{"formula": "ZnIn2SnN4", "sg": "Pm", "xc": "DFT-HSE06", "electron effective mass [m_e]": 0.08}